{"compound": "amorphous In-Ga-Zn-O (In:Ga:Zn = 1:4:1)", "system": "O atom (bonded to 3 Ga at 1.87 to 1.89 Å), undefected host, quenched structure no. 8", "method": "HSE06 on r2SCAN geometries", "remark": "such values missed their lab check; a learned potential made the glass", "quadrupole coupling C_Q of ¹⁷O [MHz]": 6.17}
{"compound": "single Ni atom adsorbed on the Ir(111) surface at a biaxial tensile strain of 3%", "method": "r2SCAN+rVV10", "distance to the nearest Ir atom (at its lowest site) [Å]": 2.38, "height above the clean surface's outermost atom (at its lowest site) [Å]": 1.60, "Bader charge (at its lowest site) [e]": 0.31, "magnitude of its Hirshfeld spin moment (at its lowest site) [μB]": 0.99, "energy in the hcp hollow less that in the fcc hollow [eV]": -0.168}
{"compound": "gas-phase abstraction Rh(EtCp)(cod) + H → Rh(cyclo[CH2CH2CHCHCH2CHCHCH])(EtCp) + H2", "system": "cod: 1,5-cyclooctadiene", "method": "transition-state theory with Eckart tunneling on ωB97M-V//ωB97X-D3(BJ)", "remark": "not checked against measurements", "log10 of the reaction probability per collision (100 °C, high-pressure limit)": -4.3, "log10 of the reaction probability per collision (200 °C, high-pressure limit)": -3.9, "log10 of the reaction probability per collision (300 °C, high-pressure limit)": -3.6, "log10 of the reaction probability per collision (400 °C, high-pressure limit)": -3.4}
{"compound": "hydrogenated amorphous SiC with 42 atomic percent hydrogen (simulated as Si₄₀C₄₄H₆₀)", "system": "reaction Si-C + HCl → Si-Cl + H-C of one molecule with one Si-C bond, at one 1.9 Å bond picked for a low transition state, with the attacked Si bonded to 4 C, and the leaving C to 4 Si at angles of 84°, 104° and 136° to the bond, at the transition state", "method": "r2SCAN+rVV10", "remark": "the glass is a bond-switching model; the highest of 2 saddles", "distance from the attacked Si to the leaving C [Å]": 2.60, "distance from the attacked Si to the molecule's Cl [Å]": 2.87, "distance from the molecule's Cl to the transferred H [Å]": 2.19, "distance from the leaving C to the transferred H [Å]": 1.12}
{"compound": "non-crystalline ZrSiO₄", "system": "one H2 molecule, at one cell's bottleneck, in a ring of 3 Zr, 3 Si and 6 O atoms, centred 1.27 Å from the nearest atom of the undisturbed glass, closest contact H to O 1.94 Å", "method": "rev-vdW-DF2 on r2SCAN+rVV10 geometries", "remark": "not checked against measurements; a learned potential made the glass; bonds of the glass change", "barrier to permeation (highest point of the easiest path through the glass, relative to the free gas) [eV]": 1.53, "barrier to diffusion (highest point of the easiest path through the glass, relative to the lowest site) [eV]": 1.51}
{"compound": "β-Si₃N₄(0001) at surface densities of 6.0 Cl nm⁻² and 6.0 NH nm⁻²", "system": "etch step (*N)2(*NH)SiCl + HCl(g) + H2O(g) → (*N)2SiCl2···*NH2 + H2O(g) (HCl adding across the Si-N back bond (to *NH), with H2O as the proton's relay), computational cell spanning 1.50 nm² in the surface plane", "method": "HSE06-D3(BJ)//r2SCAN+rVV10 with a CCSD(T) cluster correction", "remark": "r2SCAN+rVV10 missed its lab check on barriers; a higher saddle may lie on the way; a lower path may exist", "activation barrier (from the adsorbed state) [eV]": 2.20, "transition-state energy (relative to the separated reactants) [eV]": 1.71, "reverse barrier (from an intermediate) [eV]": 0.57, "overall barrier (largest rise from any state to a later one, desorption included) [eV]": 2.37}
{"compound": "unpassivated Si(100) reconstructed into asymmetric dimers with p(2×2) periodicity", "system": "band of the antisymmetric N-C stretch of CH3 bonded to N (one mode per cell) at the reacting site after the step SiMe3(NMe2) → SiMe3* + NMe2*, cell covering 1.2 square nanometres", "method": "rev-vdW-DF2", "remark": "the product may have lower forms", "harmonic wavenumber [cm-1]": 1161}
{"compound": "α-cristobalite SiO₂(101) slab bearing 4.9 single silanols (≡Si-OH) per square nanometer of surface", "system": "band of the Si-O stretch of OH bonded to Hf and Si (mixed with the torsion of OH bonded to Si; 2 modes per cell) at the reacting site before the step Hf-O-H* + ZnEt2 → Hf-O-ZnEt* + C2H6 (earlier: HfCl4 binds at O-H and loses Cl as HCl, then H2O replaces the grafted group's Cl with OH, releasing HCl (three times)), cell covering 1.6 square nanometres", "method": "r2SCAN+rVV10", "remark": "such values missed their lab check in r2SCAN+rVV10", "harmonic wavenumber of the band's lowest mode [cm-1]": 839, "harmonic wavenumber of the band's highest mode [cm-1]": 857, "harmonic wavenumber (as seen by a field normal to the surface) [cm-1]": 856, "harmonic wavenumber (as seen by a field parallel to the surface) [cm-1]": 841}